## surface reaction SiH₃CH₃* → CH₃* + SiH₃* on the Si termination of TiSi(210) indexed with b < c < a
harmonic transition-state theory on r2SCAN+rVV10//rev-vdW-DF2 results
remark: the same calculation in rev-vdW-DF2 missed its lab check on barriers
log10 of the forward rate constant in s⁻¹ (200 °C): 0.1
log10 of the forward rate constant in s⁻¹ (300 °C): 2.3
log10 of the forward rate constant in s⁻¹ (400 °C): 3.8
log10 of the backward rate constant in s⁻¹ (300 °C, per site at unit coverages): 6.0
log10 of the reaction probability per collision from the gas (300 °C): -4.0

## H abstraction from adsorbed cyclo[CH₂CH₂CH₂CH₂CH₂CH₂] giving adsorbed cyclo[CH₂CH₂CH₂CH₂CH₂CH] and adsorbed H on Ru/Si-terminated CsCl-type RuSi(110)
harmonic transition-state theory on optB88-vdW//rev-vdW-DF2 results
remark: the same calculation in rev-vdW-DF2 missed its lab check on barriers
log10 of the forward rate constant in s⁻¹ (200 °C): 1.2
log10 of the forward rate constant in s⁻¹ (300 °C): 3.2
log10 of the forward rate constant in s⁻¹ (400 °C): 4.6
log10 of the backward rate constant in s⁻¹ (300 °C, per site at unit coverages): 7.4
log10 of the reaction probability per collision from the gas (300 °C): -6.9